DFT results

formula	symmetry	case	method	result	experimental value
GaAlTeS	P3m1	-0.8% biaxial strain in the (0001) plane	PBEsol on HSE06 bands+SOC	one-third of the trace of the electron mobility tensor at 300 K 40.48 cm² V⁻¹ s⁻¹; average in-plane electron mobility at 300 K (strain plane) 40.09 cm² V⁻¹ s⁻¹; out-of-plane electron mobility at 300 K under in-plane strain 41.27 cm² V⁻¹ s⁻¹	-
Al1 N1	-	+1.5% shear strain between [1-100] and [11-20]	PBEsol on HSE06 bands+SOC	one-third of the trace of the electron mobility tensor at 300 K 841.4 cm² V⁻¹ s⁻¹; one-third of the trace of the hole mobility tensor at 300 K 71.04 cm² V⁻¹ s⁻¹	unstrained Al1 N1 (P63mc): electron mobility = 426 cm²/(V s); unstrained Al1 N1 (wurtzite, P63mc): hole mobility = 14 cm²/(V s) (300 K, intrinsic)